Simulation summary

crystal	space group	case	functional	result
AsIn₄N₃	Pm, no. 6	cell parameters taken from In₄N₃P	PET-OMat-S (machine-learned potential)	lowest optical phonon at the zone centre (negative if imaginary) 49.51 cm⁻¹
MoSi₆Ti₂	C222, no. 21	-	rSCAN	density of states within about 0.2 eV of the Fermi level 0.274 states/eV per atom